DFT results

MoPt2 (space group No. 71), under biaxial strain of +2% in the (010) plane, other dimensions fixed by MEAM (force field) -> energy relative to the unstrained structure 21.13 meV atom⁻¹, average in-plane stress (tensile positive) 10.72 GPa
CsHI2 (space group I4/mcm), -0.5% uniaxial strain along [100] by SevenNet-0 (machine-learned potential) -> energy relative to the unstrained structure 0.067 meV atom⁻¹, uniaxial stress (+ tensile, − compressive) -0.090 GPa
Ag2Ge2Sm (space group No. 139), under biaxial strain of +2% in the (001) plane, other dimensions fixed by MACE-MPA-0 (machine-learned potential) -> energy relative to the unstrained structure 8.588 meV atom⁻¹, average in-plane stress (tensile positive) 3.201 GPa
LaOs4As12 (space group Im-3), -2.4% uniaxial strain along [111] by PET-OMat-S (machine-learned potential) -> energy relative to the unstrained structure 6.786 meV atom⁻¹, uniaxial stress (+ tensile, − compressive) -4.845 GPa
AgF4Li3Sr4Te4 (space group No. 121), uniaxially strained by -1% along [110] by DFT-PBEsol -> energy relative to the unstrained structure 0.484 meV atom⁻¹, uniaxial stress (+ tensile, − compressive) -0.716 GPa
AsIn6P5 (space group No. 157), applied [11-20]–[1-100] shear of +4.5% by PET-MAD-S 1.6 (machine-learned potential) -> energy relative to the unstrained structure 4.635 meV atom⁻¹, shear stress 1.321 GPa
Fe2Ni3Pd2 (space group No. 12), under biaxial strain of +1.6% in the (001) plane, other dimensions fixed by EAM (force field) -> energy relative to the unstrained structure 6.423 meV atom⁻¹, average in-plane stress (tensile positive) 4.995 GPa
hcp aluminium (space group No. 194), uniaxially strained by +0.8% along [0001] by OFR2 (remark: doubtful: the k-mesh, or the interpolation on it, may be too coarse) -> energy relative to the unstrained structure 0.729 meV atom⁻¹, uniaxial stress (+ tensile, − compressive) 1.581 GPa